DFT results

| compound | symmetry | method | surface energy [J/m2] |
|---|---|---|---|
| (001)-oriented C49 HfGe2 surface | - | r2SCAN | 1.16 |
| (13-2)-oriented monoclinic ZrCd7Sb16 surface | C2 | r2SCAN | 0.32 |